Calculated properties

[HSE] HfPtPd₂ (space group P4/mmm): softest optical mode frequency at q = 0 (negative if unstable) = 102.7 cm-1
[HSE] VCr₃B₂ (space group Fmm2), -0.8% uniaxial strain along [001]: softest optical mode frequency at q = 0 (negative if unstable) = -153.7 cm-1